In1 Ni8 Sn2 (Immm, #71), (001) face, 5.5 Å slab; HSE06 hybrid DFT (remark: doubtful: it includes the strain energy of another functional's geometry); surface energy 1.81 J/m2